Simulation summary

Formula, Case, Method, Remark, ⁶⁷Zn C_Q [MHz]
low-density a-InGaZnO₄ (ρ = 5.53 g/cm³), "Zn atom (bonded to 5 O; to 4 O without the defect; 3.93 Å from the defect) at interstitial H (charge +1; as a hydroxyl; nearest metals Zn at 2.5 Å, In at 2.6 Å, In at 2.6 Å, In at 2.7 Å and Ga at 2.9 Å)", LAK on r²SCAN geometries, such values missed their lab check; a learned potential made the glass, -23.3